Computed values

Within DFT-PBE, a sheet of MnSe (remark: not the ground state) is found to have an average nearest-neighbor distance of 2.381 Å, an out-of-plane distance between the outermost atoms of 3.128 Å, an a of 3.592 Å and a mean Mn-site bond distance (CN = 8) of 2.460 Å.
the Fe-Pt-Ni compound FePtNi in P3m1, no. 156 ((0001) biaxial strain, ε∥ = +3%, ε⊥ = 0) was studied in DFT-PBEsol, where its average nearest-neighbor distance equals 2.534 Å, its shortest Pt–neighbor distance in the first coordination shell equals 2.663 Å and its d_max from Pt to its first coordination shell equals 2.720 Å.
Within PBE+D3(BJ), Hf2ZrVSe8 (hafnium zirconium vanadium selenide) in P-3m1, no. 164 ((0001) biaxial strain, ε∥ = +2%, ε⊥ = 0) is found to have an average nearest-neighbor distance of 2.647 Å, a shortest Se–neighbor distance in the first coordination shell of 2.560 Å and a d_max from Se to its first coordination shell of 2.683 Å.
Fe2CoPtNi8 in Amm2 (-3.6% uniaxial strain along [001], other dimensions held) was studied in DFT-PBEsol, where its average nearest-neighbor distance equals 2.365 Å, its shortest Pt–neighbor distance in the first coordination shell equals 2.460 Å and its d_max from Pt to its first coordination shell equals 2.514 Å.
Within PBE+D3(BJ), VWSe2Te2 in P3m1, no. 156 (lattice parameters set to NbWSe2Te2 values) is found to have an average nearest-neighbor distance of 2.587 Å and a mean V-site bond distance (CN = 6) of 2.596 Å.
SnSiO4 in P-6m2 (on the lattice of GeSiO4) was studied in DFT (LDA), where its average nearest-neighbor distance equals 1.584 Å and its mean Sn-site bond distance (CN = 4) equals 1.785 Å.
Within DFT-PBE, a sheet of MoReSe4 is found to have an average nearest-neighbor distance of 2.526 Å, an out-of-plane distance between the outermost atoms of 3.575 Å, an a of 3.251 Å, a lattice parameter b of 5.789 Å and a mean Se-site bond distance (CN = 3) of 2.549 Å.
bütschliite K2CaC2O6 ((0001) biaxial strain, ε∥ = +3%, ε⊥ = 0) was studied in DFT-r2SCAN, where its average nearest-neighbor distance equals 1.684 Å, its shortest K–neighbor distance in the first coordination shell equals 2.894 Å and its d_max from K to its first coordination shell equals 3.124 Å.
WMoS3Te in P3m1 (+0.75% shear strain between [1-100] and [0001]) was studied in PBE+D3(BJ), where its average nearest-neighbor distance equals 2.461 Å, its shortest Mo–neighbor distance in the first coordination shell equals 2.396 Å and its d_max from Mo to its first coordination shell equals 2.702 Å.
Within DFT-PBEsol, In5GaP5Sb in P3m1, no. 156 (lattice parameters set to In5GaAs5Sb values) is found to have an average nearest-neighbor distance of 2.598 Å and a mean P-site bond distance (CN = 4) of 2.608 Å.
Within DFT-PBE, ordered Hf0.5Ti0.5O2 in Pc, no. 7 (lattice parameters set to HfZrO4 values) is found to have an average nearest-neighbor distance of 1.943 Å and a mean Ti-site bond distance (CN = 7) of 2.174 Å.
ReMoO6 (rhenium molybdenum oxide) in Cmmm, no. 65 ((100) biaxial strain, ε∥ = +1.5%, ε⊥ = 0) was studied in DFT-PBE, where its average nearest-neighbor distance equals 1.900 Å, its shortest Mo–neighbor distance in the first coordination shell equals 1.899 Å and its d_max from Mo to its first coordination shell equals 1.954 Å.
Within DFT-PBEsol, a 2D sheet of Mg2SnBr6 (magnesium tin bromide) (ε_biax = -1.6% in plane) is found to have an average nearest-neighbor distance of 2.695 Å, an out-of-plane distance between the outermost atoms of 3.368 Å, a shortest Sn–neighbor distance in the first coordination shell of 2.940 Å and a d_max from Sn to its first coordination shell of 2.940 Å.
Within DFT (LDA), Ag6Cr2O8BrCl in P4mm, no. 99 (-3% [100] uniaxial strain, lateral dimensions fixed) is found to have an average nearest-neighbor distance of 1.974 Å, a shortest Br–neighbor distance in the first coordination shell of 2.493 Å and a d_max from Br to its first coordination shell of 2.714 Å.
Within DFT-PBEsol, Cs4SnS4 (cesium tin sulfide) in P-43m, no. 215 ((001) biaxial strain, ε∥ = +3.6%, ε⊥ = 0) is found to have an average nearest-neighbor distance of 2.904 Å, a shortest Cs–neighbor distance in the first coordination shell of 3.508 Å and a d_max from Cs to its first coordination shell of 3.839 Å.
Within DFT-PBEsol, the Ru-Ni-Al compound RuNiAl2 in P4/mmm, no. 123 ((001) biaxial strain, ε∥ = +3%, ε⊥ = 0) is found to have an average nearest-neighbor distance of 2.584 Å, a shortest Ru–neighbor distance in the first coordination shell of 2.581 Å and a d_max from Ru to its first coordination shell of 3.062 Å.
Within DFT-PBE, La2TeO6 in R-3, no. 148 (remark: doubtful) is found to have an average nearest-neighbor distance of 2.041 Å, an a of 5.933 Å, a unit cell dimension c of 13.50 Å and a mean Te-site bond distance (CN = 6) of 1.944 Å.
Within DFT-PBEsol, a 2D sheet of Nb2Se2STe is found to have an average nearest-neighbor distance of 2.542 Å, an out-of-plane distance between the outermost atoms of 3.477 Å, an a of 3.428 Å, a lattice parameter b of 5.985 Å and a mean Nb-site bond distance (CN = 6) of 2.604 Å.
ordered Cd0.5Zn0.5S in Cm, no. 8 (+1% [001] uniaxial strain, lateral dimensions fixed) was studied in DFT-PBEsol, where its average nearest-neighbor distance equals 2.378 Å, its shortest S–neighbor distance in the first coordination shell equals 2.325 Å and its d_max from S to its first coordination shell equals 2.526 Å.
PtNi3GeSi3 in Pm, no. 6 (applied [010]–[100] shear of +3%) was studied in DFT (LDA), where its average nearest-neighbor distance equals 2.297 Å, its shortest Pt–neighbor distance in the first coordination shell equals 2.353 Å and its d_max from Pt to its first coordination shell equals 2.784 Å.
In2Ga2AsBi3 in R3m, no. 160 (lattice parameters set to In2Ga2AsSb3 values) was studied in DFT-PBE, where its average nearest-neighbor distance equals 2.688 Å and its mean Bi-site bond distance (CN = 4) equals 2.763 Å.
Within DFT-PBEsol, YIn7N8 (yttrium indium nitride) in Cmmm, no. 65 (lattice parameters set to YSc7N8 values) is found to have an average nearest-neighbor distance of 2.237 Å and a mean In-site bond distance (CN = 6) of 2.257 Å.
AlMo in Cmmm (on the lattice of TiMo) was studied in DFT-PBE, where its average nearest-neighbor distance equals 2.675 Å and its mean Al-site bond distance (CN = 14) equals 2.931 Å.
Zn2SnSiO6 in R3, no. 146 ((0001) biaxial strain, ε∥ = +2.4%, ε⊥ = 0) was studied in DFT-PBEsol, where its average nearest-neighbor distance equals 1.897 Å, its shortest O–neighbor distance in the first coordination shell equals 1.801 Å and its d_max from O to its first coordination shell equals 2.078 Å.